Within mTASK, InAl₃BSb₅ (R3m, no. 160) is found to have a density of states within about 0.2 eV of the Fermi level of 0.025 states/eV per atom.

Within SCAN, TaPt₂Ni (I4/mmm, no. 139) is found to have a density of states within about 0.2 eV of the Fermi level of 0.410 states/eV per atom and a mean Fermi velocity of 5.047 10⁵ m/s.

PdAu₄ (Immm, no. 71) was studied in HSE06, where its density of states within about 0.2 eV of the Fermi level equals 0.272 states/eV per atom.

Within PBEsol, Ni₃Sn (Pm-3m, no. 221) (on the lattice of Ni3Fe) is found to have a density of states within about 0.2 eV of the Fermi level of 0.542 states/eV per atom, a mean Fermi velocity of 1.910 10⁵ m/s, a shear modulus (Hill average) of 151.5 GPa, a Young's modulus (Hill average) of 402.2 GPa, an elastic constant C11 of 520.3 GPa and an elastic constant C12 of 322.7 GPa.